Computed values

Q: What does r²SCAN give for cubic GaAl3P4 [P-43m] (T = 600 K)?
A: The heat-carrier mean free path (median) is 92 nm, the median heat-carrier speed is 3.7 km s⁻¹ and the median heat-carrier lifetime is 23 ps.